First-principles data

Calculations on tetragonal MoCu$_{2}$Se$_{4}$ [I-42m] with r²SCAN+D4 yield a sliding energy barrier of 5.59 meV Å⁻² and a sliding barrier ΔE$_{slide}$ (larger value if there are two inequivalent gaps) of 5.59 meV Å⁻².